Computed values

Q: What does PBEsol give for Mg3ZnGe2Si2N8 (P1, No. 1)?
A: The hole effective mass (harmonic mean over directions) is 1.509 m₀ and the mixing enthalpy with respect to P21 Zn2GeSiN4 and P21 Mg2GeSiN4 is -2.236 meV atom⁻¹.

Q: What does PW91 give for Ga2Al4AsP2Sb3 (Pm)?
A: The hole effective mass (harmonic mean over directions) is 0.182 m₀.

Q: What does mBJ give for GeTiN2O (P2_1, No. 4) (remark: doubtful)?
A: The hole effective mass (harmonic mean over directions) is 2.857 m₀.

Q: What does r2SCAN+rVV10 give for GeBi2Te4 (R-3m, No. 166)?
A: The hole effective mass (harmonic mean over directions) is 0.152 m₀.